Calculations on HfF4 adsorbed on hydroxylated monoclinic ZrO2(-111), with 4.5 bridging OH per nm² (coverage 0.75 per nm², intact) with r²SCAN+rVV10 (remark: a bond of the surface opens) yield a shortest interfacial F-Zr bond, adsorbate F to substrate Zr of 2.19 Å, a shortest interfacial Hf-O bond, adsorbate Hf to substrate O of 2.14 Å, a shortest O-H···F hydrogen bond length, from surface H to acceptor F of 1.78 Å and a largest change in Hf-F bond length on adsorption of 0.155 Å.